First-principles data

crystal & system & theory & remark & shortest Al(adsorbate)-Au(surface) bond length [Å] \\
\hline
AlMe2Cl on the (111) face of bare Au & not dissociated, surface concentration 0.86E14 cm-2 & vdW-DF2 & the real surface's reconstruction is left out & 2.86 \\